{"compound": "RuNi3Al4", "space_group": "P4/mmm, tetragonal", "method": "PET-OMat-S (machine-learned potential)", "lowest optical phonon at the zone centre (negative if imaginary) [cm⁻¹]": 156.4}
{"compound": "Ta8Si", "space_group": "I4/mmm, tetragonal", "method": "r2SCAN+SOC", "calculated band gap [eV]": 0.00}